Computed values

r2SCAN on r2SCAN+rVV10 geometries predicts that a surface N atom (bonded to H and Si, and to C of the adsorbate; 0.4 Å below the adsorbate-free surface's top heavy atom) beside reacted butanal (inserted into a surface Si-N bond) on amorphous Si3N4 with NH2 and NH surface densities of 4.3 and 4.3 nm⁻², respectively (coverage = 0.86/nm2) (remark: one small patch, and a learned potential made the glass; the surface is metastable, as it has a lower form; other products may be lower) has an initial-state Bader charge of N (no core hole) of -1.61 e and an atoms-in-molecules (AIM) charge on N with the core vacancy present and its charge counted of -1.40 e.